1. Mg_4 adsorbed on pristine β-Mo₂N(001), unreacted adsorbed state: DFT-PBEsol (remark: the same calculation in r2SCAN+rVV10 missed its lab check; a larger cell may hold a lower, longer shape; the heaped form may be barely stable, or a saddle) relative energy of the upright or heaped isomer with respect to the flat-lying isomer 1.99 eV
2. zinc-blende GaP (F-43m), O on P's site next to S on P's site, charge +1, spin 1/2, about Cs symmetry: DD-PBE0 on HSE06 geometries (remark: this charge is never the stable one) integrated spin density summed over all Ga sites 0.56 electrons, integrated spin density summed over all O sites 0.10 electrons, integrated spin density summed over all P sites 0.29 electrons, integrated spin density summed over all S sites 0.06 electrons